First-principles data

A dilute Ga solute in Hf2Si [I4/mcm] was studied in r2SCAN (remark: it replaces Si), where its enthalpy of dissolution per solute atom at saturation equals -0.03 eV and its ΔV equals 3.1 Å³ per solute atom. Within r2SCAN, a single silicon impurity atom in hexagonal Mg5Pd2 [P63/mmc] (remark: it replaces Mg) is found to have an enthalpy of dissolution per solute atom at saturation of -0.13 eV and a ΔV of -11.1 Å³ per solute atom.